Calculated properties

Q: What does PBEsol ΔSCF on r2SCAN+rVV10 geometries give for a surface Hf atom (bonded to 6 O and H, and to C of the adsorbate; 1.5 Å below the adsorbate-free surface's top heavy atom) beside intact adsorbed Hf(NEtMe)4 on bare m-HfO₂(1̄11) surface (coverage 0.76 per nm²) (remark: its lab check passed, but had no case like this; less sure for a transition metal in a compound)?
A: The core-level Hf 4f7/2 binding-energy shift (relative to the substrate's own line) is -0.06 eV.

Q: What does r2SCAN give for an O atom (bonded to 2 In and 1 Zn; to 1 In, 1 Ga and 1 Zn without the defect; 2.19 Å from the defect) at an O vacancy (charge +2; the missing O was bonded to 2 In and 1 Zn; nearest metals Zn at 2.0 Å, In at 2.0 Å, In at 2.6 Å, Ga at 3.1 Å and Ga at 3.2 Å) in a-InGaZnO₄ cooled at a rate of 270 × 10¹² K/s (remark: such values missed their lab check; a learned potential made the glass)?
A: The quadrupole coupling C_Q of ¹⁷O is 5.81 MHz and the field-gradient asymmetry η is 0.40.

Q: What does r2SCAN+rVV10 give for GaEt3 adsorbed on TiN(111), with a full layer of NH in the places of the next N (coverage 1.08 per nm², intact) (remark: not checked against measurements; an idealized termination)?
A: The adsorption energy (negative if bound) is -0.85 eV.

Task: estimate the r2SCAN+rVV10 result for the reaction O-Zr(C5H5)(NMe2)2* + O3 → O-Zr(NMe2)2(C5H5O3)* (oxidant's insertion; following O-H* + ZrCp(NMe2)3 → O-Zr(C5H5)(NMe2)2* + HNMe2; the grafted Zr is bonded to one O of the surface) on α-cristobalite SiO₂(101) with 4.9 single Si-OH groups per nm² (1.63 nm² cell) (remark: not checked against measurements).
Answer: reaction energy (from the separated reactants to the product) -0.88 eV

Q: What does r2SCAN molecular dynamics give for a recoiling Si atom in Si (Fd-3m) (bonded to 4 Si, 144-atom cell at 0 K, kicked along [1 -0.62 0.12], 43° from pointing at a bonded neighbour, on a line that passes 1.0 Å from the Si atom 3.7 Å ahead) (remark: not checked against measurements; may be too low, as the damage wasn't relaxed)?
A: The threshold displacement energy (for any lasting damage) is 16.4 eV and the threshold displacement energy (for a Frenkel pair, not necessarily of the struck atom) is 16.4 eV.

Task: estimate the optB88-vdW//r2SCAN+rVV10 result for the reaction Ru(tmm)(CO)3 → C7H5O3Ru* + H* (by C-H scission; Ru(tmm)(CO)3 = tricarbonyl(trimethylenemethane)ruthenium) at a full inhibitor layer of HCOOH (bound by HCOOH → CHO2* + ½ H2; 7.6 per nm²) on clean Ru(0001) (1.57 nm² cell) (remark: not checked against measurements; the inhibitors move aside, over an unknown barrier).
Answer: reaction energy (from the separated reactants to the adsorbed products) 2.30 eV

Task: estimate the transition-state theory on rev-vdW-DF2//r2SCAN+rVV10 result for the reaction MoO2Cl* + H2 → MoHO2* + HCl on amorphous Ta₂O₅ with 4.7 OH nm⁻² after the reaction O-H* + MoO₂Cl₂ → O-MoO₂Cl* + HCl (1.27 nm² cell, gas at 10 Pa) (remark: not checked against measurements; one patch of a glass that a learned potential made; the precursor's own reaction is doubtful; the reference surface relaxed to a lower form; the slab has a lower form).
Answer: Arrhenius activation energy of the reaction from the adsorbed state (250 °C) 1.38 eV, log10 of the rate constant of the reaction from the adsorbed state in s⁻¹ (250 °C) -3.2, log10 of the reverse rate constant in s⁻¹ (250 °C) 9.7, Arrhenius activation energy of desorption of the gaseous product (250 °C) 0.30 eV, log10 of the rate constant of desorption of the gaseous product in s⁻¹ (250 °C) 12.2 and log10 of the reaction probability per collision (250 °C) -16.2

Task: estimate the r2SCAN+rVV10//rev-vdW-DF2 result for an adlayer of SiH on Mo(111) (1.2 nm² cell).
Answer: mean formation energy per adsorbate (0.8 per nm², against SiH4(g) and H2(g)) -2.24 eV, mean formation energy per adsorbate (5.8 per nm², against SiH4(g) and H2(g)) -2.53 eV, mean formation energy per adsorbate (9.2 per nm², against SiH4(g) and H2(g)) -2.01 eV, mean formation energy per adsorbate (10.0 per nm², against SiH4(g) and H2(g)) -1.95 eV, mean formation energy per adsorbate (10.8 per nm², against SiH4(g) and H2(g)) -1.82 eV and mean formation energy per adsorbate (11.6 per nm², against SiH4(g) and H2(g)) -1.68 eV

Task: estimate the r2SCAN result for fcc Ir(100) surface with one Si adatom per surface cell (118 Å² surface cell).
Answer: mean Ir-Si bond length between added atoms and the substrate 2.38 Å

Q: What does HSE06 ΔSCF on r2SCAN geometries give for Mg on Zr's site in monoclinic ZrO2 (P21/c) (charge -2, atom: O with 2 Zr at 2.00 to 2.09 Å and 1 Mg at 2.08 Å, 2.1 Å from the defect) (remark: such values missed their lab check)?
A: The core-level O 1s binding-energy shift (relative to the same site in the perfect crystal) is -0.87 eV and the core-level O 1s binding-energy shift (relative to the mean over O's sites in the perfect crystal) is -1.12 eV.

Q: What does LDA on r2SCAN geometries give for the (0001) intrinsic stacking fault with ...ABABCBCB... stacking in hexagonal ZnO (P6₃mc, No. 186) (under 3% compressive strain along the plane's normal, counting the work against that constant stress)?
A: The step in an electron's potential energy across the fault (going towards the cation face) is -0.103 eV.

Task: estimate the LAK ΔSCF on r2SCAN geometries result for a Ga atom (with a share of the trapped electrons; neighbours O at 1.84, 1.93 and 1.95 Å; nearest metal Zn at 2.34 Å; 1.53 Å from the defect) at an O vacancy (charge 0; the missing O was bonded to 1 Ga and 2 Zn; nearest metals Ga at 1.5 Å, Zn at 1.6 Å, Zn at 2.6 Å, Ga at 2.9 Å and Zn at 3.7 Å) in amorphous indium gallium zinc oxide with an atomic ratio of In:Ga:Zn = 1:3:6 (remark: not checked against measurements; a learned potential made the glass; includes a lasting rearrangement of the glass).
Answer: core-level Ga 2p binding-energy shift (relative to its element's mean in the defect-free film) -0.97 eV

Q: What does a collision-limit estimate on PBE0-D3(BJ) give for the gas-phase reaction SnH2Br2 → SnH2Br + Br (remark: not checked against measurements)?
A: The log10 of an upper bound on the high-pressure rate constant in s⁻¹ (200 °C) is -18.5, the log10 of an upper bound on the high-pressure rate constant in s⁻¹ (300 °C) is -12.3 and the log10 of an upper bound on the high-pressure rate constant in s⁻¹ (400 °C) is -8.0.

Task: estimate the r2SCAN+rVV10 result for the reaction O-H* + HfCl4 → O-HfCl3* + HCl at a full inhibitor layer of 3-hexyne (bound by hexyne + H* → C6H11*; 2.7 per nm²) on OH-terminated amorphous TiO₂ (4.1 OH nm⁻²) (1.46 nm² cell) (remark: an unconfirmed saddle; one patch of a glass that a learned potential made).
Answer: Bader charge of the reacting H atom at the transition state 0.40 e, Bader charge of the reacting Hf atom at the transition state 2.53 e and Bader charge of the reacting Cl atom at the transition state -0.39 e

Task: estimate the r2SCAN-D4//ωB97X-D3(BJ) result for the gas-phase dissociative ionization e⁻ + TaF5(NCMe) → TaF4(NCMe)⁺ + F + 2 e⁻ (NCMe: acetonitrile) (remark: not checked against measurements).
Answer: thermochemical threshold energy at 0 K 12.25 eV

Task: estimate the r2SCAN result for the 20 O atoms (those within 4 Å of the defect) at an O vacancy holding one H (charge -1; as H on metal; the missing O was bonded to 2 In and 1 Ga; nearest metals In at 1.7 Å, In at 1.8 Å, In at 2.1 Å, In at 3.0 Å and In at 3.6 Å) in amorphous indium gallium zinc oxide with an atomic ratio of In:Ga:Zn = 4:1:1 (remark: not checked against measurements; a learned potential made the glass; it may ionize in a larger cell; metals trap two of the electrons, and in HSE06 such forms are almost never as stable as charge +1; without the cell's charged background, about 0.2 eV higher per unit of positive charge).
Answer: mean initial-state O 1s binding-energy shift (relative to the same atoms without the defect) -0.05 eV

Task: estimate the CCSD(T)//ωB97X-D3(BJ) result for the gas-phase ion-pair formation e⁻ + CHF2OCH3 → CHF2O⁻ + CH3⁺ + e⁻ (parent molecule: difluoromethyl methyl ether) (remark: not checked against measurements).
Answer: thermochemical threshold energy at 0 K 10.00 eV

Task: estimate the RPBE result for the Si vacancy on Si-terminated W5Si3-type W5Si3(110) (top atoms shifted to the lowest form found in the cut's own cell) (remark: the same calculation in r2SCAN missed its lab check on pure metals' adatoms).
Answer: migration barrier (along [001]) 2.72 eV, activation energy of diffusion, formation plus migration (along [001], stoichiometric crystal at 300 °C) 4.26 eV, migration barrier (across [001]) 3.13 eV and activation energy of diffusion, formation plus migration (across [001], stoichiometric crystal at 300 °C) 4.67 eV

Q: What does ωB97M-V//ωB97X-D3(BJ) give for gaseous HfOI (name: iodooxohafnium) (remark: not checked against measurements)?
A: The vertical ionization energy is 7.53 eV, the adiabatic ionization energy is 7.46 eV and the adiabatic electron affinity is 2.07 eV.

Q: What does r2SCAN give for F-doped Rh Σ5 (310)[001] symmetric tilt grain boundary (fcc) (one solute atom per 0.91 nm²) (remark: this method missed its lab check)?
A: The segregation energy from a substitutional site in bulk Rh (negative if bound) (most stable site) is -1.51 eV.

Task: estimate the TASK on r2SCAN geometries result for In2O3 (Ia-3) with Ti on 6.25% of the In sites (1.9×10²¹ cm⁻³) (periodic array of neutral dopants, site beside 6 O, at the undoped r2SCAN lattice, site symmetry 2, no spin-orbit coupling) (remark: not checked against measurements; another form is close in energy, and other methods may prefer it; dopant states pin the Fermi level, so the carrier count is an estimate).
Answer: shift of the valence band edge on doping (aligned at the host's cores) -0.060 eV, spectral weight kept by the valence band edge 86 %, share of the valence band edge on Ti 0.1 %, shift of the conduction band edge on doping (aligned at the host's cores) 0.035 eV, spectral weight kept by the conduction band edge 96 % and share of the conduction band edge on Ti 1.1 %

Task: estimate the r2SCAN on HSE06 geometries result for an Au interstitial defect (Auᵢ) in β-Si₃N₄ (charge 0, spin 1/2, about C3h symmetry, nucleus: N with 3 Si at 1.75 to 1.77 Å, 2.54 Å from the atom with the most spin, mean of 3 alike).
Answer: quadrupole coupling eQVzz/h of ¹⁴N -1.79 MHz and net spin on the atom (in its Voronoi cell) 0.087 electrons